First-principles data

NaLi2AlF6 [Pna21] by r²SCAN => density 2.83 g/cm³, energy above competing phases 28 meV/atom, cohesive energy 4.74 eV/atom
AlNi6Mn [Fm-3m] by r²SCAN => density 8.16 g/cm³, energy above competing phases 16 meV/atom, cohesive energy 4.64 eV/atom, states at Fermi level 0.54 per eV per atom
rock-salt SnTe [Fm-3m] by r²SCAN+rVV10 => density 6.45 g/cm³, energy above competing phases -39 meV/atom, cohesive energy 3.27 eV/atom, states at Fermi level 0.00 per eV per atom [expt.: density 6383 kg/m³ (rock salt, 300 K), cohesive energy 568 kJ/mol (heats of formation)]
OsNiSi [Pnma] by r²SCAN => density 12.83 g/cm³, energy above competing phases 75 meV/atom, cohesive energy 6.13 eV/atom, states at Fermi level 0.60 per eV per atom
InMg2NaTe4 [I-42m] by r²SCAN+rVV10 => density 4.09 g/cm³, energy above competing phases 26 meV/atom, cohesive energy 3.03 eV/atom
Tl3CoCl5 [I4/mcm] by r²SCAN+U => density 5.52 g/cm³, energy above competing phases -8 meV/atom
α-TaBiO4 by r²SCAN => density 9.06 g/cm³, energy above competing phases -32 meV/atom, cohesive energy 6.03 eV/atom [expt.: TaBiO4 (phase not stated): density 9.149 g/cm³ (from XRD lattice parameters)]
AlCl2F [Immm] by optB86b-vdW => density 2.67 g/cm³
CsAgF5 [P21] by GGA-PBEsol => density 4.14 g/cm³, states at Fermi level 0.20 per eV per atom
AuCl [Ibam] by r²SCAN+rVV10 => density 7.92 g/cm³, energy above competing phases 38 meV/atom, cohesive energy 2.84 eV/atom [expt.: AuCl (I41/amd): density 7.8 g/cm³ (293 K, pycnometry), cohesive energy 129.2 kcal/mol (298 K)]
LuCdGa [P63mc] by r²SCAN => density 9.31 g/cm³, energy above competing phases 36 meV/atom, cohesive energy 3.23 eV/atom, states at Fermi level 0.14 per eV per atom
Al5CoMg [P4/mmm] by r²SCAN => density 3.25 g/cm³, energy above competing phases 55 meV/atom, cohesive energy 3.66 eV/atom, states at Fermi level 0.35 per eV per atom
Cs2S3 [Cmc21] by r²SCAN+rVV10 => density 3.60 g/cm³, energy above competing phases -38 meV/atom, cohesive energy 3.18 eV/atom [expt.: density 3.47 g/cm³]
sulvanite NbCu3S4 by r²SCAN+rVV10 => density 4.25 g/cm³, energy above competing phases -43 meV/atom, cohesive energy 4.62 eV/atom
Li2Ti6H7 [Fm-3m] by r²SCAN => density 3.71 g/cm³, cohesive energy 3.43 eV/atom, states at Fermi level 0.587 per eV per atom
BiCdO2Br [Cmcm] by r²SCAN+rVV10 => density 7.61 g/cm³, energy above competing phases 44 meV/atom, cohesive energy 3.48 eV/atom
WVYPbO8 [I-4] by r²SCAN => density 6.90 g/cm³, energy above competing phases 46 meV/atom, cohesive energy 6.17 eV/atom
BaNa4P2 [R-3m] by r²SCAN+rVV10 => density 2.77 g/cm³, energy above competing phases 19 meV/atom, cohesive energy 2.65 eV/atom
Zr5Mg2O12 [P-1] by GGA-PBE => density 5.09 g/cm³, energy above competing phases 33 meV/atom, cohesive energy 6.99 eV/atom
KAsSe2 [Cc] by GGA-PBE => density 3.29 g/cm³, energy above competing phases -20 meV/atom, cohesive energy 2.90 eV/atom
Pb2CdCa3 [P-3m1] by r²SCAN => density 6.20 g/cm³, energy above competing phases 13 meV/atom, cohesive energy 2.76 eV/atom, states at Fermi level 0.42 per eV per atom
ZrCu3LiS4 [P-43m] by r²SCAN => density 3.95 g/cm³, cohesive energy 4.36 eV/atom
SnBiAgSe3 [C2/m] by r²SCAN+rVV10 => density 7.35 g/cm³, cohesive energy 3.23 eV/atom
YBaAgSe3 [Cmcm] by r²SCAN => density 5.80 g/cm³, energy above competing phases -20 meV/atom, cohesive energy 4.58 eV/atom
ordered Na0.2Li0.8F [I4/m] by r²SCAN => density 2.72 g/cm³, energy above competing phases 40 meV/atom, cohesive energy 4.27 eV/atom
Zn2CuCa2P3 [P63/mmc] by r²SCAN => density 4.07 g/cm³, energy above competing phases -1 meV/atom, cohesive energy 3.55 eV/atom
Co2ThAs2 [P4/nmm], ISPIN = 1 by r²SCAN => density 10.30 g/cm³, cohesive energy 4.95 eV/atom, states at Fermi level 0.813 per eV per atom
InYN2 [Pna21] by r²SCAN => density 5.76 g/cm³, energy above competing phases 121 meV/atom, cohesive energy 4.93 eV/atom
Fe2NaF6 [C2] by r²SCAN+U => density 3.81 g/cm³, energy above competing phases 33 meV/atom
Ta3B8 [Fmmm] by r²SCAN => density 9.93 g/cm³, cohesive energy 7.29 eV/atom, states at Fermi level 0.171 per eV per atom
VNiF6 [R-3] by r²SCAN+U => density 3.87 g/cm³
Ni3Hf2Si4 [Cmce] by r²SCAN => density 8.98 g/cm³, energy above competing phases -7 meV/atom, cohesive energy 5.80 eV/atom, states at Fermi level 0.333 per eV per atom